Crystal, System, Functional, Remark, Result
O2 adsorbed on bare Al(111), "coverage 0.91 per nm², reacted: split into 2 × O (on Al), 1 O-O bond opened", r2SCAN+rVV10, some Bader basins are ill defined, total Bader charge of the atoms originally in the adsorbate -3.64 e
ClF adsorbed on bare Cu(111), "coverage 1.14 per nm², reacted: split into F (on Cu) and Cl (on Cu), 1 Cl-F bond opened", r2SCAN+rVV10, -, total Bader charge of the atoms originally in the adsorbate -1.25 e; Δφ upon adsorption 0.24 eV
SiI4 adsorbed on bare Co(0001), "coverage 1.19 per nm², reacted: split into Si (on Co) and 4 × I (on Co), 4 I-Si bonds opened", r2SCAN+rVV10, -, total Bader charge of the atoms originally in the adsorbate -0.93 e; Δφ upon adsorption -0.60 eV; absolute Hirshfeld spin moment of the adsorbate 0.01 Bohr magnetons
AlMe3 adsorbed on bare β-Si3N4(10-10), "coverage 0.76 per nm², reacted: split into AlCH3 (on N) and 2 × CH3 (on Si), 2 Al-C bonds opened", r2SCAN+rVV10, -, total Bader charge of the atoms originally in the adsorbate 0.27 e; E_vac(after adsorption) − E_vac(before adsorption) -0.88 eV
F2 adsorbate on Si(110) with a complete Si–H termination layer, "coverage 0.80 per nm², reacted: split into 2 × F (on Si), 1 F-F bond opened", r2SCAN+rVV10, -, total Bader charge of the atoms originally in the adsorbate -1.75 e; E_vac(after adsorption) − E_vac(before adsorption) 0.36 eV
HF adsorbate on hydroxylated α-phase Al2O3(1-102) with surface densities of 4.1 nm⁻² terminal OH and 4.1 nm⁻² bridging OH, "coverage 0.82 per nm², reacted: split into F (on Al) and H (on O), 1 F-H bond opened", r2SCAN+rVV10, -, total Bader charge of the atoms originally in the adsorbate -0.22 e; E_vac(after adsorption) − E_vac(before adsorption) 0.03 eV
H2S + bare rutile GeO2(110) system, "coverage 0.93 per nm², reacted: split into SH (on Ge) and H (on O), 1 S-H bond opened", r2SCAN+rVV10, -, total Bader charge of the atoms originally in the adsorbate 0.24 e; E_vac(after adsorption) − E_vac(before adsorption) -0.38 eV
XeF2 adsorbed on bare Cu2O(111), "coverage 0.81 per nm², reacted: split into Xe (on Cu) and 2 × F (on Cu), 2 Xe-F bonds opened", r2SCAN+rVV10, "the gap nearly closes, so it's sensitive to the cell and method; distant slab atoms move, so it may depend on the cell's size; the surface is metastable, as it has a lower form", total Bader charge of the atoms originally in the adsorbate -1.34 e; E_vac(after adsorption) − E_vac(before adsorption) 0.33 eV; absolute Hirshfeld spin moment of the adsorbate 0.07 Bohr magnetons